First-principles data

formula & space group & case & method & DOS near E$_F$ (about ±0.2 eV) [states/eV per atom] & degree of spin polarisation around E$_F$ [%] & highest spin magnetic moment among all atomic sites [μ_B] \\
\hline
trigonal V$_2$HfS$_4$Se$_2$ & P-3m1 & using the HfZr$_2$S$_4$Se$_2$ cell parameters & HSE06+D3(BJ) & 0.309 & 76.35 & 1.675 \\